Within HSE06 hybrid DFT, Ca on Al's site next to Ge on Al's site in α-Al2O3 (R-3c) (in its lowest form at each charge) (remark: the supercell may bias an open shell's anisotropy; not checked against measurements) is found to have a defect level E(+2/+1) − E_v, hydrostatic strain with ΔV/V₀ = -1.5% of 0.338 eV, a defect level E(+2/+1) − E_v, hydrostatic strain with ΔV/V₀ = +1.5% of 0.402 eV, a (+2/+1) charge transition level above the VBM at -2% biaxial strain in the (001) plane of 0.333 eV, a (+2/+1) charge transition level above the VBM at +2% biaxial strain in the (001) plane of 0.218 eV, a CTL (+2/+1) from the valence band edge at -1% strain, [100] uniaxial loading, most favourable orientation of 0.375 eV and a CTL (+2/+1) from the valence band edge at +1% strain, [100] uniaxial loading, most favourable orientation of 0.330 eV. Within HSE06 hybrid DFT, the (Sc_Al + Hf_Al) complex in wurtzite AlN (energetically preferred configuration in each charge state) (remark: its two charges lie on unlike sites or axes; not checked against measurements) is found to have a defect level E(0/-1) − E_v, hydrostatic strain with ΔV/V₀ = -1.5% of 5.159 eV, a defect level E(0/-1) − E_v, hydrostatic strain with ΔV/V₀ = +1.5% of 5.148 eV, a (0/-1) charge transition level above the VBM at -2% biaxial strain in the (001) plane of 5.585 eV, a (0/-1) charge transition level above the VBM at +2% biaxial strain in the (001) plane of 4.759 eV, a CTL (0/-1) from the valence band edge at -1% strain, [100] uniaxial loading, most favourable orientation of 5.250 eV and a CTL (0/-1) from the valence band edge at +1% strain, [100] uniaxial loading, most favourable orientation of 5.087 eV.